Within harmonic transition-state theory on rev-vdW-DF2, hfac ligand loss from Rh(hfac)(CO)2* to give Rh(CO)2* and hfac* on Rh(211) (hfac: hexafluoroacetylacetonate) (remark: this method missed its lab check on barriers; DFT didn't follow the whole path) is found to have a log10 of the forward rate constant in s⁻¹ at 200 °C of 7.2, a log10 of the forward rate constant in s⁻¹ at 300 °C of 8.2, a log10 of the forward rate constant in s⁻¹ at 400 °C of 8.9, a log10 of the site-normalized backward rate constant in s⁻¹ at unit coverages, 300 °C of 4.9 and a log10 of the reactive sticking coefficient at 300 °C of 0.0.

the elementary step cyclo[C(CH2CH3)CH2CH2CH2CH]* → cyclo[C(CH2CH3)CH2CH2CHCH]* + H* on the Ru(10-15) surface was studied in harmonic transition-state theory on rev-vdW-DF2 (remark: this method missed its lab check on barriers), where its log10 of the forward rate constant in s⁻¹ at 200 °C equals 12.0, its log10 of the forward rate constant in s⁻¹ at 300 °C equals 12.3, its log10 of the forward rate constant in s⁻¹ at 400 °C equals 12.5, its log10 of the site-normalized backward rate constant in s⁻¹ at unit coverages, 300 °C equals 7.2 and its log10 of the reactive sticking coefficient at 300 °C equals 0.0.

the decomposition of the NH adsorbate to H and N adatoms on aluminum-terminated Al3Ta(110) was studied in harmonic transition-state theory on RPBE//rev-vdW-DF2, where its log10 of the forward rate constant in s⁻¹ at 200 °C equals -3.1, its log10 of the forward rate constant in s⁻¹ at 300 °C equals -0.2, its log10 of the forward rate constant in s⁻¹ at 400 °C equals 1.8 and its log10 of the site-normalized backward rate constant in s⁻¹ at unit coverages, 300 °C equals 7.3.

the reaction ZnCl2* → ZnCl* + Cl* on Ir(111) was studied in harmonic transition-state theory on r²SCAN+rVV10//rev-vdW-DF2 (remark: the same calculation in rev-vdW-DF2 missed its lab check on barriers), where its log10 of the forward rate constant in s⁻¹ at 200 °C equals 10.6, its log10 of the forward rate constant in s⁻¹ at 300 °C equals 11.1, its log10 of the forward rate constant in s⁻¹ at 400 °C equals 11.4, its log10 of the site-normalized backward rate constant in s⁻¹ at unit coverages, 300 °C equals 9.6 and its log10 of the reactive sticking coefficient at 300 °C equals 0.0.